Simulation summary

| Formula | Space group | System | Functional | Formation energy with Fermi level at valence band top (charge +1) [eV] | Formation energy with Fermi level at valence band top (charge 0) [eV] | Formation energy with Fermi level at valence band top (charge -1) [eV] |
|---|---|---|---|---|---|---|
| Na2LuMoO8P | Ibca, No. 73 | F substituting for O, site 16f at 0.04 0.13 0.77, in the growth that favours it most | r2SCAN with HSE06 band edges | -2.58 | 1.39 | 6.40 |